First-principles data

HSE06 gives GaSn2Ge in I-42d a calculated bandgap energy of 0.00 eV.